Relaxed structures from a DFT study of CHOH adsorbed on Ru(0001) precovered with 2.9 CH2CHCH2 per nm²

They can include metastable forms and reference structures, such as a clean host or a free molecule. Learned potentials proposed many of the starting structures, and made any amorphous part.

A slab (C10H17ORu64), relaxed in rev-vdW-DF2 with the first 32 atoms held:
92
Lattice="10.8425 0 0 -5.4212 9.3898 0 0 0 22.5" pbc="T T F"
Ru 0 1.565 6
Ru 2.711 1.565 6
Ru 5.421 1.565 6
Ru 8.132 1.565 6
Ru -1.355 3.912 6
Ru 1.355 3.912 6
Ru 4.066 3.912 6
Ru 6.777 3.912 6
Ru -2.711 6.26 6
Ru 0 6.26 6
Ru 2.711 6.26 6
Ru 5.421 6.26 6
Ru -4.066 8.607 6
Ru -1.355 8.607 6
Ru 1.355 8.607 6
Ru 4.066 8.607 6
Ru 1.355 0.783 8.138
Ru 4.066 0.783 8.138
Ru 6.777 0.783 8.138
Ru 9.487 0.783 8.138
Ru 0 3.13 8.138
Ru 2.711 3.13 8.138
Ru 5.421 3.13 8.138
Ru 8.132 3.13 8.138
Ru -1.355 5.477 8.138
Ru 1.355 5.477 8.138
Ru 4.066 5.477 8.138
Ru 6.777 5.477 8.138
Ru -2.711 7.825 8.138
Ru 0 7.825 8.138
Ru 2.711 7.825 8.138
Ru 5.421 7.825 8.138
Ru 1.345 8.612 10.249
Ru 0.006 1.561 10.278
Ru 2.723 1.563 10.261
Ru 5.413 1.56 10.278
Ru 8.132 1.566 10.278
Ru -1.352 3.91 10.255
Ru 1.358 3.908 10.275
Ru 4.081 3.904 10.27
Ru 6.773 3.919 10.257
Ru 2.717 6.242 10.26
Ru -2.7 6.251 10.267
Ru -0.005 6.264 10.276
Ru 5.421 6.258 10.275
Ru -4.054 8.607 10.272
Ru -1.349 8.593 10.254
Ru 4.083 8.611 10.259
Ru 6.782 0.811 12.336
Ru 9.486 0.791 12.327
Ru 0.024 3.125 12.327
Ru 1.327 5.495 12.347
Ru 6.774 5.513 12.329
Ru -2.718 7.816 12.321
Ru 0.007 7.79 12.331
Ru 5.429 7.776 12.308
Ru 1.334 0.773 12.384
Ru 4.079 0.752 12.376
Ru 2.683 3.133 12.428
Ru 5.44 3.11 12.378
Ru 8.125 3.127 12.369
Ru -1.351 5.477 12.377
Ru 4.095 5.525 12.381
Ru 2.745 7.819 12.358
H 1.349 3.751 13.5
C 4.086 3.926 13.631
C 1.327 7.145 14.2
C 2.602 9.311 14.152
H 7.061 0.497 14.342
C -2.814 9.328 14.333
C -2.677 4.675 14.383
H 7.208 5.252 14.445
H 0.365 7.701 14.393
H -2.794 8.202 14.368
C 1.308 0.514 14.539
C 3.876 0.597 14.53
C 8.074 3.25 14.53
C -1.471 5.437 14.54
C 2.536 7.899 14.478
H 8.872 0.474 14.598
H 1.272 6.153 14.678
H -4.902 9.203 14.838
H 7.111 2.857 14.879
H -1.587 6.456 14.925
H -0.752 9.356 14.944
H 1.266 1.484 15.046
H 3.833 1.589 14.992
H 8.946 2.766 14.988
O 4.062 3.989 14.999
H -0.623 4.898 14.978
H 3.338 7.436 15.059
H 4.827 4.525 15.296

A slab (C10H17ORu64), relaxed in rev-vdW-DF2 with the first 32 atoms held:
92
Lattice="10.8425 0 0 -5.4212 9.3898 0 0 0 22.5" pbc="T T F"
Ru 0 1.565 6
Ru 2.711 1.565 6
Ru 5.421 1.565 6
Ru 8.132 1.565 6
Ru -1.355 3.912 6
Ru 1.355 3.912 6
Ru 4.066 3.912 6
Ru 6.777 3.912 6
Ru -2.711 6.26 6
Ru 0 6.26 6
Ru 2.711 6.26 6
Ru 5.421 6.26 6
Ru -4.066 8.607 6
Ru -1.355 8.607 6
Ru 1.355 8.607 6
Ru 4.066 8.607 6
Ru 1.355 0.783 8.138
Ru 4.066 0.783 8.138
Ru 6.777 0.783 8.138
Ru 9.487 0.783 8.138
Ru 0 3.13 8.138
Ru 2.711 3.13 8.138
Ru 5.421 3.13 8.138
Ru 8.132 3.13 8.138
Ru -1.355 5.477 8.138
Ru 1.355 5.477 8.138
Ru 4.066 5.477 8.138
Ru 6.777 5.477 8.138
Ru -2.711 7.825 8.138
Ru 0 7.825 8.138
Ru 2.711 7.825 8.138
Ru 5.421 7.825 8.138
Ru -1.347 8.611 10.247
Ru 0.015 1.57 10.253
Ru 2.704 1.575 10.253
Ru 5.436 1.566 10.269
Ru 8.134 1.56 10.26
Ru -1.344 3.91 10.263
Ru 1.374 3.905 10.274
Ru 4.066 3.918 10.265
Ru 6.762 3.924 10.255
Ru -2.701 6.26 10.264
Ru -0.005 6.267 10.281
Ru 2.712 6.262 10.253
Ru 5.433 6.254 10.27
Ru -4.068 8.604 10.283
Ru 1.354 8.602 10.294
Ru 4.064 8.608 10.276
Ru 4.017 0.796 12.31
Ru 5.393 3.066 12.322
Ru 1.314 5.403 12.342
Ru -1.329 5.468 12.306
Ru 6.795 5.475 12.324
Ru 5.437 7.819 12.312
Ru 1.366 0.794 12.369
Ru 9.47 0.763 12.387
Ru 6.767 0.867 12.403
Ru -0.011 3.15 12.383
Ru 2.716 3.197 12.389
Ru 8.12 3.2 12.374
Ru 4.091 5.535 12.384
Ru -2.733 7.844 12.391
Ru -0.022 7.832 12.374
Ru 2.727 7.83 12.353
H 8.146 0.034 13.438
C -0.027 1.542 13.641
C 2.441 4.481 14.245
C 6.373 2.167 14.251
C 7.79 4.284 14.281
C 3.787 6.63 14.296
H 5.467 2.845 14.352
H 6.862 4.918 14.379
H 1.522 5.13 14.393
H 2.834 7.206 14.421
C -1.468 8.521 14.391
H 3.98 0.247 14.453
C 7.637 2.87 14.484
C 3.69 5.208 14.489
C -0.205 7.838 14.535
C -2.76 7.917 14.565
H -2.182 4.759 14.751
H 4.64 7.149 14.756
H 6.163 1.306 14.902
H 2.282 3.58 14.862
H 0.623 8.429 14.94
H -3.567 8.574 14.905
O -0.04 1.522 15.011
H 8.436 2.334 15.002
H 4.484 4.699 15.043
H -0.264 6.832 14.968
H -2.771 6.927 15.03
H 0.732 2.026 15.341

A slab (C10H17ORu64), relaxed in rev-vdW-DF2 with the first 32 atoms held:
92
Lattice="10.8425 0 0 -5.4212 9.3898 0 0 0 22.5" pbc="T T F"
Ru 0 1.565 6
Ru 2.711 1.565 6
Ru 5.421 1.565 6
Ru 8.132 1.565 6
Ru -1.355 3.912 6
Ru 1.355 3.912 6
Ru 4.066 3.912 6
Ru 6.777 3.912 6
Ru -2.711 6.26 6
Ru 0 6.26 6
Ru 2.711 6.26 6
Ru 5.421 6.26 6
Ru -4.066 8.607 6
Ru -1.355 8.607 6
Ru 1.355 8.607 6
Ru 4.066 8.607 6
Ru 1.355 0.783 8.138
Ru 4.066 0.783 8.138
Ru 6.777 0.783 8.138
Ru 9.487 0.783 8.138
Ru 0 3.13 8.138
Ru 2.711 3.13 8.138
Ru 5.421 3.13 8.138
Ru 8.132 3.13 8.138
Ru -1.355 5.477 8.138
Ru 1.355 5.477 8.138
Ru 4.066 5.477 8.138
Ru 6.777 5.477 8.138
Ru -2.711 7.825 8.138
Ru 0 7.825 8.138
Ru 2.711 7.825 8.138
Ru 5.421 7.825 8.138
Ru -2.702 6.252 10.25
Ru 0.01 1.571 10.27
Ru 2.717 1.576 10.262
Ru 5.434 1.569 10.275
Ru 8.137 1.563 10.257
Ru -1.356 3.902 10.272
Ru 1.357 3.905 10.256
Ru 4.083 3.913 10.275
Ru 6.776 3.909 10.252
Ru 5.438 6.242 10.257
Ru 0.003 6.269 10.261
Ru 2.702 6.272 10.258
Ru -4.061 8.614 10.261
Ru -1.354 8.611 10.275
Ru 1.363 8.607 10.266
Ru 4.064 8.613 10.291
Ru 6.771 0.745 12.344
Ru 4.061 0.788 12.308
Ru 2.723 3.13 12.303
Ru -1.358 5.471 12.301
Ru 4.037 5.499 12.316
Ru 6.767 5.545 12.337
Ru 0.004 7.83 12.303
Ru 5.447 7.785 12.311
Ru 1.397 0.785 12.373
Ru 9.474 0.78 12.403
Ru 5.4 3.133 12.384
Ru -0.004 3.165 12.392
Ru 8.106 3.178 12.387
Ru 1.301 5.465 12.427
Ru 2.761 7.783 12.411
Ru -2.662 7.881 12.409
H 2.774 9.381 13.455
C 0.003 1.548 13.633
H 3.85 5.807 14.342
C 6.513 6.543 14.269
C 3.119 6.676 14.272
C 6.614 2.452 14.412
H 5.796 7.402 14.411
H 6.679 1.343 14.472
C 7.862 3.157 14.549
C 1.748 6.207 14.5
C -2.949 6.992 14.467
C 5.294 2.99 14.554
C 1.4 4.826 14.55
C -2.605 8.366 14.58
H 2.21 4.102 14.731
H -2.205 6.234 14.749
H 4.516 2.279 14.857
H 8.696 2.565 14.936
H 6.157 5.716 14.9
H 1.028 6.941 14.88
H 3.506 7.453 14.946
H -1.607 8.622 14.949
H -3.392 9.072 14.859
O 0.045 1.555 15.001
H 5.19 3.972 15.026
H 7.797 4.157 14.991
H 0.437 4.547 14.987
H 0.831 2.064 15.291

A slab (C10H17ORu64), relaxed in rev-vdW-DF2 with the first 32 atoms held:
92
Lattice="10.8425 0 0 -5.4212 9.3898 0 0 0 22.5" pbc="T T F"
Ru 0 1.565 6
Ru 2.711 1.565 6
Ru 5.421 1.565 6
Ru 8.132 1.565 6
Ru -1.355 3.912 6
Ru 1.355 3.912 6
Ru 4.066 3.912 6
Ru 6.777 3.912 6
Ru -2.711 6.26 6
Ru 0 6.26 6
Ru 2.711 6.26 6
Ru 5.421 6.26 6
Ru -4.066 8.607 6
Ru -1.355 8.607 6
Ru 1.355 8.607 6
Ru 4.066 8.607 6
Ru 1.355 0.783 8.138
Ru 4.066 0.783 8.138
Ru 6.777 0.783 8.138
Ru 9.487 0.783 8.138
Ru 0 3.13 8.138
Ru 2.711 3.13 8.138
Ru 5.421 3.13 8.138
Ru 8.132 3.13 8.138
Ru -1.355 5.477 8.138
Ru 1.355 5.477 8.138
Ru 4.066 5.477 8.138
Ru 6.777 5.477 8.138
Ru -2.711 7.825 8.138
Ru 0 7.825 8.138
Ru 2.711 7.825 8.138
Ru 5.421 7.825 8.138
Ru -1.331 3.892 10.246
Ru 4.081 3.901 10.232
Ru -4.068 8.597 10.241
Ru -0.008 1.569 10.277
Ru 2.719 1.552 10.268
Ru 5.415 1.574 10.268
Ru 8.145 1.556 10.255
Ru 1.359 3.892 10.273
Ru 6.781 3.896 10.27
Ru -2.706 6.256 10.277
Ru 0.005 6.263 10.259
Ru 2.715 6.26 10.28
Ru 5.42 6.258 10.284
Ru -1.357 8.596 10.276
Ru 1.361 8.59 10.256
Ru 4.067 8.599 10.275
Ru 1.351 0.754 12.312
Ru 6.773 0.761 12.299
Ru -1.356 5.493 12.287
Ru 1.315 5.466 12.33
Ru 4.074 5.462 12.326
Ru 6.776 5.482 12.329
Ru -0.02 7.793 12.299
Ru 5.427 7.802 12.309
Ru 4.108 0.749 12.359
Ru 9.504 0.8 12.388
Ru 2.744 3.116 12.391
Ru 5.48 3.122 12.399
Ru 8.12 3.135 12.372
Ru 0.01 3.183 12.383
Ru -2.715 7.835 12.434
Ru 2.706 7.797 12.381
C 6.835 3.385 13.958
C 0.865 4.149 14.235
C -3.662 8.688 14.231
H 1.434 0.384 14.297
C 3.411 3.941 14.346
H 1.022 5.271 14.348
H 7.171 0.558 14.392
H 3.504 5.054 14.419
C 2.713 9.378 14.352
C 4.097 0.237 14.47
C 9.33 0.764 14.548
C 2.093 3.387 14.476
O 6.76 4.786 14.471
C 2.602 7.955 14.539
C -2.26 8.482 14.5
H -4.403 8.046 14.73
H 6.827 2.722 14.844
H 4.233 3.423 14.845
H 7.653 5.016 14.808
H 9.188 1.793 14.891
H 0 3.917 14.875
H 1.627 7.591 14.884
H -0.338 9.368 14.882
H 10.154 0.242 15.048
H 3.723 1.144 14.97
H 1.994 2.438 15.013
H 3.45 7.466 15.034
H -1.968 7.583 15.055

A slab (C10H17ORu64), relaxed in rev-vdW-DF2 with the first 32 atoms held:
92
Lattice="10.8425 0 0 -5.4212 9.3898 0 0 0 22.5" pbc="T T F"
Ru 0 1.565 6
Ru 2.711 1.565 6
Ru 5.421 1.565 6
Ru 8.132 1.565 6
Ru -1.355 3.912 6
Ru 1.355 3.912 6
Ru 4.066 3.912 6
Ru 6.777 3.912 6
Ru -2.711 6.26 6
Ru 0 6.26 6
Ru 2.711 6.26 6
Ru 5.421 6.26 6
Ru -4.066 8.607 6
Ru -1.355 8.607 6
Ru 1.355 8.607 6
Ru 4.066 8.607 6
Ru 1.355 0.783 8.138
Ru 4.066 0.783 8.138
Ru 6.777 0.783 8.138
Ru 9.487 0.783 8.138
Ru 0 3.13 8.138
Ru 2.711 3.13 8.138
Ru 5.421 3.13 8.138
Ru 8.132 3.13 8.138
Ru -1.355 5.477 8.138
Ru 1.355 5.477 8.138
Ru 4.066 5.477 8.138
Ru 6.777 5.477 8.138
Ru -2.711 7.825 8.138
Ru 0 7.825 8.138
Ru 2.711 7.825 8.138
Ru 5.421 7.825 8.138
Ru 8.128 1.55 10.249
Ru -0.004 1.566 10.287
Ru 2.718 1.556 10.264
Ru 5.41 1.564 10.277
Ru -1.345 3.908 10.251
Ru 1.366 3.917 10.283
Ru 4.085 3.908 10.253
Ru 6.782 3.916 10.278
Ru -2.701 6.261 10.272
Ru -0.001 6.261 10.264
Ru 2.716 6.253 10.253
Ru 5.434 6.256 10.263
Ru -4.059 8.604 10.261
Ru -1.362 8.602 10.272
Ru 1.365 8.603 10.261
Ru 4.07 8.607 10.28
Ru 1.348 0.775 12.326
Ru 6.76 0.798 12.316
Ru 0.03 3.136 12.319
Ru -1.372 5.458 12.295
Ru 6.78 5.494 12.317
Ru 0.008 7.822 12.309
Ru 5.409 7.783 12.314
Ru 4.094 0.738 12.388
Ru 9.492 0.788 12.383
Ru 2.69 3.115 12.396
Ru 5.439 3.113 12.38
Ru 8.121 3.14 12.372
Ru 1.303 5.48 12.38
Ru 4.09 5.517 12.377
Ru -2.717 7.793 12.402
Ru 2.732 7.795 12.379
H 1.409 2.425 13.476
C 4.053 3.931 13.628
C 1.177 6.881 14.324
C 8.322 1.739 14.436
H 0.258 7.529 14.355
H 1.811 0.301 14.538
C 3.969 0.538 14.55
C 9.575 1.04 14.541
H 7.39 1.148 14.549
C 8.175 3.165 14.546
C 0.944 5.486 14.528
C 2.428 7.585 14.515
C -2.654 9.136 14.457
C -2.744 7.716 14.59
H -0.082 5.192 14.782
H 3.838 1.554 14.934
H -0.426 1.653 14.885
H 7.212 3.525 14.92
H -3.706 7.308 14.913
H 4.839 0.029 14.986
H 9.564 0.041 14.98
H -1.808 3.706 14.956
O 4.055 3.953 14.998
H 1.719 4.899 15.03
H 3.224 6.998 14.989
H -1.88 7.192 15.013
H 2.311 8.577 14.961
H 4.755 4.572 15.294
